DFT results

Compound, Space group, Case, Theory, Volume [Å³/atom]
RbK3Br4F4, Amm2, -, optB88-vdW, 24.5
cubic AuCu₄Sb, "F4̄3m, #216", -, LDA, 13.6
monoclinic CuCdAlS₃, "Cm, #8", "(001) biaxial strain, ε = +2%", HSE06, 21.1
orthorhombic Nb₅Ir, "Cmmm, #65", -, r2SCAN+SOC, 17.2